First-principles data

crystal; space group; method; result
Ca3Cu2Zn2P4; P-3m1; r²SCAN; "in-plane electron effective mass m*ab 0.72 m_e; electron effective mass along [001] 0.74 m_e"
C4H14GaN; Pnma; r²SCAN+rVV10; "electron effective mass along a 0.60 m_e; me*[010] 1.1 m_e; electron effective mass along [001] 1.6 m_e"